DFT results

Calculations on a (110)-oriented surface of Ti₂Nb₃N₅ (I4/mmm) (film 8.6 angstroms in thickness) with BEEF-vdW yield a mean density of states in a window of roughly ±0.2 eV centred on E_F of 0.457 states/eV per atom.

With r2SCAN, we obtain for a (100)-oriented surface of ordered Ga₀.₈Al₀.₂Sb (I4̄) (film 9.7 angstroms in thickness) an electron affinity (EA) of 4.23 eV.

With HSE06, we obtain for the point defect Cdᵢ (q = 0) in Cd₆S₅Se (P2/m) (48-atom host supercell, chemical potentials taken from the elemental phases) (remark: doubtful: it includes the strain energy of another functional's geometry) a defect formation energy of 2.11 eV.

Calculations on hexagonal YGaO3 (P63cm) with DD-RSH-CAM yield a computed largest gap near E_F of 6.212 eV and a computed energy gap between occupied and unoccupied states of 6.212 eV.

With PBEsol, we obtain for the point defect V_N (q = 0) (next to 6 Zr) in Zr₄Ti₃N₇ (P1̄) (28 atoms/cell) a mean density of states in a window of roughly ±0.4 eV centred on E_F of 0.391 states/eV per atom.

With PET-OMAD-S (machine-learned potential), we obtain for CaMgF4 (P4/mmm) a mean atomic volume of 11.6 Å³/atom.

Calculations on MgLi₂SiSe₄ (I4̄2m) with optB88-vdW yield an E_f of -1.07 eV atom⁻¹.

Calculations on a (111)-oriented surface of potassium hexabromoiridate(IV) (K₂IrBr₆) (Fm3̄m) (film 5.9 angstroms in thickness) with r²SCAN+SOC yield a mean density of states in a window of roughly ±0.2 eV centred on E_F of 0.574 states/eV per atom.

Calculations on a (001)-oriented surface of BaIn₄Bi₂ (P4₂/mnm) (film 8.0 angstroms in thickness) with PBEsol yield a work function φ of 3.57 eV.

Calculations on a (001)-oriented surface of indium diiodide (InI₂) (Pnna) (film 16.6 angstroms in thickness) with HSE06 yield a surface energy γ of 0.02 J/m².

With LDA, we obtain for a (112̄0)-oriented surface of ScInAl (P6̄m2) (film 11.6 angstroms in thickness) (remark: doubtful: it includes the strain energy of another functional's geometry) a surface energy γ of 1.15 J/m².

With BEEF-vdW, we obtain for a (111)-oriented surface of Mg₆Si₂N (Fm3̄m) (film 19.5 angstroms in thickness) a surface energy γ of 0.81 J/m².

With r²SCAN+D3(BJ), we obtain for W₂ReS₄Se₂ (Cm) an E_f of -0.68 eV atom⁻¹.

Calculations on ordered SrSi₀.₅Ge₀.₅S₃ (Fm3̄m) with WC (remark: doubtful: the cell and its end members may not have kept one structure) yield a mixing energy relative to SrSiS₃ and SrGeS₃ in the Pm3̄m structure of -12.86 meV/atom.

With OFR2, we obtain for a (100)-oriented surface of Pd₂Zn₅ (P4/mbm) (film 13.1 angstroms in thickness) a work function φ of 4.31 eV.

Calculations on a (010)-oriented surface of ordered NbNiGe₀.₅Si₀.₅ (Pmc2₁) (film 7.1 angstroms in thickness) with r2SCAN yield a surface energy γ of 2.41 J/m².

With HISS, we obtain for the point defect Al_Ga in Ti₆Ga₂C (Fm3̄m) (1 in every 8 substituted) a mean density of states in a window of roughly ±0.4 eV centred on E_F of 0.418 states/eV per atom, a spin polarization near E_F of -5.56 %, a cell spin magnetic moment of 27.03 μ_B and a maximum local spin moment of 0.803 μ_B.

Calculations on HfTiNbMn₃ (I4/mmm) with BEEF-vdW (remark: doubtful) yield an E_f of -0.20 eV atom⁻¹.

With PBEsol, we obtain for the point defect Si_Ge (site 2 of 2) in SrGe₃ (I4/mmm) (1 in every 24 substituted) a substitution energy E_sub of 0.23 eV.

Calculations on the point defect Al_Zn (site 2 of 4) in Hf₃VZn₈ (Cm) (1 in every 24 substituted) with HSE06 yield a substitution energy E_sub of -0.39 eV.

With LDA, we obtain for the point defect Sc_Y (q = 0) in Y₂Sc₂BBr₅ (C2/m) (30 atoms/cell) a mean density of states in a window of roughly ±0.4 eV centred on E_F of 0.417 states/eV per atom.

With rVV10, we obtain for SrTl₂S₂ (R3̄m) a shear modulus (VRH average) of 16.84 GPa, an E_VRH of 42.61 GPa and a Poisson's ratio from the Hill-averaged bulk and shear moduli of 0.265.

With LDA, we obtain for the point defect V_Zn (q = 0) (site 5 of 6) in Zn₆Se₅Te (Cm) (36-atom host supercell, chemical potentials taken from the elemental phases) (remark: doubtful: it includes the strain energy of another functional's geometry) a defect formation energy of 3.10 eV.

Calculations on MgZrN₂ (Pnma) with HSE06 yield an E_f of -1.44 eV atom⁻¹.